Calculated properties

| Compound | Symmetry | Case | Theory | Remark | Magnetic moment [μ_B/atom] |
|---|---|---|---|---|---|
| MnCo5Ga4 | P4/mmm | - | DFT-HSE06 | - | 0.79 |
| Ti4Ru2Fe4Ir2Zn3Ga | Fmm2 | - | DFT-r2SCAN | doubtful | 0.33 |
| PtNi2 | Cmcm | - | MS-B86bl | - | 0.64 |
| Co$_8$Al$_3$Si$_5$ | P1, no. 1 | - | N12 | - | 0.17 |
| Mo$_2$CoNi | I4/mmm, no. 139 | (100) slab, 7.4 Å thick layer | DFT-PBEsol | - | 0.05 |
| RuNi$_3$Cu$_2$ | P3m1, no. 156 | (11-20) slab, 3.8 Å thick layer | HISS | - | 0.81 |
| PuRu | Pm-3m | (110) surface, 14.1 Å film | DFT (LDA) | doubtful | 2.16 |
| Fe$_3$Al (triiron aluminide) | I4/mmm, no. 139 | (100) slab, 10.0 Å thick layer | HISS | doubtful: the run may have ended in a false, metastable or unconverged electronic or spin state | 2.05 |
| Mn$_2$Fe$_2$PdNi | Amm2, no. 38 | - | DFT-PBEsol | doubtful | 0.27 |
| Ti4AgZn | - | (110) film, about 8 Å thick, with Cu for the outermost Ag | DFT-PBEsol | - | 0.34 |
| Mn$_2$Fe$_5$Co | P-6m2, no. 187 | (11-20) slab, 6.1 Å thick layer | DFT-PBEsol | doubtful | 1.09 |
| Fe2Ir | Cmcm | (001) surface, 8.0 Å film | DFT-PBEsol | not the ground state; doubtful | 0.78 |
| Co$_3$Si | I4/mmm, no. 139 | (100) slab, 3.5 Å thick layer | BLYP | - | 0.99 |
| Co4Pd3Pt2Ni4 | Cm | - | optPBE-vdW | - | 0.88 |
| Co2Fe3Ni3 | P4mm | - | DFT-HSE06 | - | 1.89 |
| Fe2Co2Al7 | C2/m | (100) surface, 8.9 Å film | DFT-r2SCAN | - | 0.60 |
| HoNiGe$_2$ | Cmcm, no. 63 | - | DFT (LDA) | - | 0.88 |
| Fe$_4$Ni$_5$ | - | film with its surfaces parallel to the (100) planes, approx. thickness: 11 Å, orientation: {110} (parent cubic basis), substitution: Mn for outermost Fe | DFT-HSE06 | - | 1.91 |
| YFe2BSi | I4mm | - | DFT-PBEsol | doubtful: it relaxed to a cell whose proportions differ from the given one's by over 8% | 0.27 |
| Sr$_2$IrNiO$_6$ | I4/m, no. 87 | (100) slab, 5.5 Å thick layer | DFT-r2SCAN | - | 0.30 |
| PuOCl | P4/nmm | (100) surface, 7.9 Å film | DFT-PBEsol | - | 1.67 |
| Ti$_5$Co$_6$Zn | Immm, no. 71 | (001) slab, 18.6 Å thick layer | DFT-r2SCAN | doubtful | 0.25 |
| EuI2 | P21/c | - | DFT-PBEsol | - | 2.33 |
| Fe$_2$P$_2$O$_7$ (iron(II) pyrophosphate) | P2$_1$/c, no. 14 | (010) slab, 14.7 Å thick layer | DFT-PBEsol | - | 0.73 |